Formula; Symmetry; Method; Result
rubidium antimonide (RbSb2); #12; r²SCAN + spin-orbit coupling; "valence spin splitting 0.00 meV; valence spin splitting coefficient α 0.00 eV Å; conduction spin splitting 0.00 meV; conduction spin splitting coefficient α 0.00 eV Å"
intermetallic Pd3Zn2Al; #164; r2SCAN meta-GGA; "interband ε2 (0.5 eV) 34; interband ε2 (0.75 eV) 10; interband ε2 (1 eV) 4.9; interband ε2 (1.25 eV) 3.0; interband ε2 (1.5 eV) 2.3; interband ε2 (2 eV) 3.7"